Calculated properties

FeLaO₆SnSr (Pc, #7), neutral Fe-site vacancy (V_Fe), simulation box of 40 atoms; WC (remark: not the ground state); net spin moment of the cell 12 μB; largest spin moment on one atom 3.258 μB